Simulation summary

[PBEsol] ScGaAl2S6 (space group R3, No. 146): electron effective mass m* = 0.48 mₑ
[WC] NbSbBr (space group P3m1, No. 156), (0001) in-plane biaxial strain of -1%: N(E) within ~0.2 eV of EF = 0.596 states/eV per atom, mean Fermi speed = 3.915 10⁵ m/s
[r2SCAN+rVV10] Ag2HgIn2S5 (space group P3m1, No. 156) (remark: doubtful): N(E) within ~0.4 eV of EF = 0.317 states/eV per atom
[PBE] Mn3Fe3Sn2 (space group P-6m2), +1.5% biaxial strain in the (0001) plane: lattice parameter a = 5.560 Å, cell parameter along the c axis = 4.229 Å, theoretical density = 8.357 g cm⁻³, avg. NN distance rNN = 2.548 Å, minimum distance from Sn to its nearest neighbors = 2.758 Å, maximum first-shell Sn–neighbour separation r_max = 2.786 Å
[PBEsol] Mg2CdZnTe4 (space group P1, No. 1): hole effective mass (harmonic mean over directions) = 0.292 mₑ
[PBE] PbNbAsO6 (space group P312, No. 149): lattice parameter a = 5.212 Å, cell parameter along the c axis = 5.416 Å, theoretical density = 6.138 g cm⁻³, avg. NN distance rNN = 1.970 Å
[HSE06@PBE] Zn2SSe (space group P3m1, No. 156), +1% (0001) biaxial strain, out-of-plane dimension fixed: calculated minimum direct band gap = 2.343 eV
[PBE] GaHg (space group P213, No. 198), +1% [001] uniaxial strain: theoretical density = 9.667 g cm⁻³, avg. NN distance rNN = 2.960 Å, minimum distance from Ga to its nearest neighbors = 2.960 Å, maximum first-shell Ga–neighbour separation r_max = 3.572 Å, average lateral strain = -0.578 %